First-principles data

When tetragonal CsLiCdSe₂ (I-4m2, #119) is calculated with r2SCAN+rVV10, the mean atomic volume is 27.9 Å^3/atom.

When cubic LuCu₄Ag (F-43m, #216) is calculated with DFT-PBEsol, the logarithmically averaged phonon energy ħω_log is 14.9 meV and the electron–phonon coupling constant times mean square phonon energy is 83 meV².